Calculated properties

cubic Na3Li3Sb2F12 (Ia-3d) by r2SCAN => quadrupole coupling of ¹²¹Sb 1.09 mm/s